Simulation summary

Crystal  Space group  System  Functional  Result
MnIr₂Al₃  P4/mmm, tetragonal  (101) face, 11.2 Å film  PBEsol  density of states within about 0.2 eV of the Fermi level 0.526 states/eV per atom; spin polarisation near the Fermi level -41.49 %; largest spin moment on one atom 2.812 μB
NbW₂S₅Te  Cm, monoclinic  -  mBEEF  density of states within about 0.2 eV of the Fermi level 0.338 states/eV per atom